clean Si(001)-2x1 surface whose first and second atomic layers are Ge, neutral Pb atom on Si's site, 2.36 nm² cell by rev-vdW-DF2//r2SCAN+rVV10 (remark: r2SCAN+rVV10 missed its lab check) -> segregation energy from the ninth atomic layer to the third atomic layer (between the dimer rows) (negative if favourable) -0.44 eV, segregation energy from the ninth atomic layer to the fourth atomic layer (between the dimer rows) (negative if favourable) -0.21 eV, segregation energy from the ninth atomic layer to the fourth atomic layer (under a dimer row) (negative if favourable) -0.08 eV, segregation energy from the ninth atomic layer to the sixth atomic layer (negative if favourable) -0.05 eV